DFT results

- Mo3 S2 Se2 Te2 (space group Cm, #8), pressure: 3 GPa: rVV10 (remark: doubtful) m_e* 0.63 mₑ
- S7 Se1 Sn2 V2 (space group P3m1, #156), pressure: 1 GPa: rVV10 a 3.552 Å, c-axis lattice parameter 22.82 Å, crystal density 4.279 g/cc, average nearest-neighbor distance 2.511 Å, mean bond length between the V site and its 6 nearest neighbours 2.468 Å